SrF2 (111) surface, top Sr atom (originally bonded to 7 F) carrying 1 Br (the surface has 1 F fewer), 1.29 nm² supercell by r2SCAN+rVV10 => Bader charge q of the strontium atom 1.70 e, outward shift of the Sr atom 0.01 Å, length of the shortest bond between Sr and a surface atom 2.45 Å, Nb(Sr–surface), remaining 6